r2SCAN+rVV10 shifted to the HSE06 gap predicts that K₂PaU₂Se₆ in C2/m, no. 12 has a refractive index extrapolated to infinite wavelength of 2.89, an ε∞ of 8.38, an index of refraction at 589 nm of 2.04, a long-wavelength Δn of 0.983, a birefringence at 589 nm of 0.405 and an energy at which direct absorption first reaches 1 per micrometre of 0.96 eV.